Computed values

InGaZnO4 [P2/m], interstitial Cr, with its cations ordered, in the lowest form on its migration path by PBEsol (remark: depends on the cell's size; a rival form or path lies close; the supercell may bias an open shell's anisotropy; not checked against measurements) => minimum eigenvalue of the elastic dipole tensor P(q = +3), electron chemical potential at the VBM (positive for a defect that expands the host) 6.9 eV, intermediate principal value of the force dipole tensor (elastic dipole, positive for dilation of the crystal) in the +3 charge state, EF at the valence band top 13.6 eV, largest elastic dipole eigenvalue at charge +3, Fermi energy at the valence-band maximum (positive if the lattice expands) 51.3 eV
zinc oxide, hydrogen–copper defect pair (H_i–Cu_Zn), most stable geometry for each charge state by r2SCAN (remark: not checked against measurements) => minimum eigenvalue of the elastic dipole tensor P(q = +1), electron chemical potential at the VBM (positive for a defect that expands the host) 3.9 eV, intermediate principal value of the force dipole tensor (elastic dipole, positive for dilation of the crystal) in the +1 charge state, EF at the valence band top 9.2 eV, largest elastic dipole eigenvalue at charge +1, Fermi energy at the valence-band maximum (positive if the lattice expands) 9.6 eV
4H-silicon carbide [P6_3mc, hexagonal], phosphorus–oxygen defect pair (P_C–O_C), most stable geometry for each charge state by DD-r²SCAN (remark: not checked against measurements) => minimum eigenvalue of the elastic dipole tensor P(q = +1), electron chemical potential at the VBM (positive for a defect that expands the host) 6.2 eV, intermediate principal value of the force dipole tensor (elastic dipole, positive for dilation of the crystal) in the +1 charge state, EF at the valence band top 17.1 eV, largest elastic dipole eigenvalue at charge +1, Fermi energy at the valence-band maximum (positive if the lattice expands) 34.6 eV
C54 TiSi2 [Fddd], Au on Ti's site by PBEsol (remark: not checked against measurements) => algebraically smallest eigenvalue of Pij, the elastic dipole tensor (positive if the crystal expands) 0.4 eV, median of the three elastic dipole tensor eigenvalues (positive when the crystal tends to expand) 3.2 eV, largest eigenvalue of the defect force-dipole tensor (positive when the defect expands the lattice) 4.8 eV
silicon, hafnium in an interstitial position (Hf_i), most stable geometry for each charge state by r2SCAN (remark: the spin is unsure) => minimum eigenvalue of the elastic dipole tensor P(q = +2), electron chemical potential at the VBM (positive for a defect that expands the host) 9.3 eV, intermediate principal value of the force dipole tensor (elastic dipole, positive for dilation of the crystal) in the +2 charge state, EF at the valence band top 9.3 eV, largest elastic dipole eigenvalue at charge +2, Fermi energy at the valence-band maximum (positive if the lattice expands) 10.8 eV
hexagonal lanthana, vacant oxygen site (Va_O), most stable geometry for each charge state by HSE06 (remark: the supercell may bias an open shell's anisotropy; not checked against measurements) => minimum eigenvalue of the elastic dipole tensor P(q = +1), electron chemical potential at the VBM (positive for a defect that expands the host) 2.6 eV, intermediate principal value of the force dipole tensor (elastic dipole, positive for dilation of the crystal) in the +1 charge state, EF at the valence band top 4.5 eV, largest elastic dipole eigenvalue at charge +1, Fermi energy at the valence-band maximum (positive if the lattice expands) 4.5 eV
CuAu-I ordered In0.5Ga0.5As, vacancy–silicon defect pair (Va_Ga–Si_Ga), atomically ordered alloy, global-minimum geometry for each charge state q by HSE06 (remark: not checked against measurements) => minimum eigenvalue of the elastic dipole tensor P(q = -1), electron chemical potential at the VBM (positive for a defect that expands the host) -9.1 eV, intermediate principal value of the force dipole tensor (elastic dipole, positive for dilation of the crystal) in the -1 charge state, EF at the valence band top -6.5 eV, largest elastic dipole eigenvalue at charge -1, Fermi energy at the valence-band maximum (positive if the lattice expands) -4.0 eV
hafnon (hafnium silicate), manganese at the hafnium position (Mn_Hf), most stable geometry for each charge state by HSE06 (remark: the supercell may bias an open shell's anisotropy; not checked against measurements) => minimum eigenvalue of the elastic dipole tensor P(q = -2), electron chemical potential at the VBM (positive for a defect that expands the host) 7.6 eV, intermediate principal value of the force dipole tensor (elastic dipole, positive for dilation of the crystal) in the -2 charge state, EF at the valence band top 7.6 eV, largest elastic dipole eigenvalue at charge -2, Fermi energy at the valence-band maximum (positive if the lattice expands) 12.6 eV
theta-CuAl2 [I4/mcm], Cd on Cu's site by PBEsol (remark: not checked against measurements) => algebraically smallest eigenvalue of Pij, the elastic dipole tensor (positive if the crystal expands) 8.6 eV, median of the three elastic dipole tensor eigenvalues (positive when the crystal tends to expand) 8.6 eV, largest eigenvalue of the defect force-dipole tensor (positive when the defect expands the lattice) 10.8 eV
alpha-aluminum oxide [R-3c, rhombohedral], vacancy–chlorine defect pair (Va_O–Cl_O), at the energy minimum of the migration path by PBEsol (remark: a rival form or path lies close; the pair may not be bound; not checked against measurements) => minimum eigenvalue of the elastic dipole tensor P(q = +3), electron chemical potential at the VBM (positive for a defect that expands the host) 11.7 eV, intermediate principal value of the force dipole tensor (elastic dipole, positive for dilation of the crystal) in the +3 charge state, EF at the valence band top 17.6 eV, largest elastic dipole eigenvalue at charge +3, Fermi energy at the valence-band maximum (positive if the lattice expands) 46.7 eV
anatase titanium dioxide, nickel at the titanium position (Ni_Ti), most stable geometry for each charge state by r2SCAN (remark: the supercell may bias an open shell's anisotropy; not checked against measurements) => minimum eigenvalue of the elastic dipole tensor P(q = -1), electron chemical potential at the VBM (positive for a defect that expands the host) -5.2 eV, intermediate principal value of the force dipole tensor (elastic dipole, positive for dilation of the crystal) in the -1 charge state, EF at the valence band top 1.2 eV, largest elastic dipole eigenvalue at charge -1, Fermi energy at the valence-band maximum (positive if the lattice expands) 1.2 eV
baddeleyite (zirconium dioxide), hydrogen–hydrogen defect pair (H_i–H_i), most stable geometry for each charge state by r2SCAN (remark: not checked against measurements) => lowest principal value of the force dipole tensor at defect charge q = 0 (positive when it dilates the crystal) 3.2 eV, P2 (q = 0), elastic dipole tensor eigenvalue with P1 ≤ P2 ≤ P3 (positive for expansion) 4.2 eV, P1 in the 0 charge state (elastic dipole principal values ordered P1 ≥ P2 ≥ P3, positive for dilatation of the crystal) 6.8 eV
gallium nitride, calcium in an interstitial position (Ca_i), at the energy minimum of the migration path by r2SCAN (remark: not checked against measurements) => minimum eigenvalue of the elastic dipole tensor P(q = +2), electron chemical potential at the VBM (positive for a defect that expands the host) 17.5 eV, intermediate principal value of the force dipole tensor (elastic dipole, positive for dilation of the crystal) in the +2 charge state, EF at the valence band top 28.6 eV, largest elastic dipole eigenvalue at charge +2, Fermi energy at the valence-band maximum (positive if the lattice expands) 28.6 eV
monoclinic gallium(III) oxide, titanium–nitrogen defect pair (Ti_Ga–N_O), most stable geometry for each charge state by DD-r²SCAN (remark: the pair may not be bound; the supercell may bias an open shell's anisotropy; not checked against measurements) => minimum eigenvalue of the elastic dipole tensor P(q = +1), electron chemical potential at the VBM (positive for a defect that expands the host) 2.8 eV, intermediate principal value of the force dipole tensor (elastic dipole, positive for dilation of the crystal) in the +1 charge state, EF at the valence band top 5.0 eV, largest elastic dipole eigenvalue at charge +1, Fermi energy at the valence-band maximum (positive if the lattice expands) 5.4 eV
ordered Hf0.5Zr0.5O2 [Pc, monoclinic], hydrogen–aluminum defect pair (H_i–Al_Zr), atomically ordered alloy, global-minimum geometry for each charge state q by r2SCAN (remark: not checked against measurements) => lowest principal value of the force dipole tensor at defect charge q = 0 (positive when it dilates the crystal) -9.8 eV, P2 (q = 0), elastic dipole tensor eigenvalue with P1 ≤ P2 ≤ P3 (positive for expansion) -3.5 eV, P1 in the 0 charge state (elastic dipole principal values ordered P1 ≥ P2 ≥ P3, positive for dilatation of the crystal) 7.1 eV
L12 scandium trialuminide [Pm-3m, cubic], zirconium at the aluminum position (Zr_Al) by PBEsol (remark: not checked against measurements) => algebraically smallest eigenvalue of Pij, the elastic dipole tensor (positive if the crystal expands) 6.2 eV, median of the three elastic dipole tensor eigenvalues (positive when the crystal tends to expand) 6.2 eV, largest eigenvalue of the defect force-dipole tensor (positive when the defect expands the lattice) 9.5 eV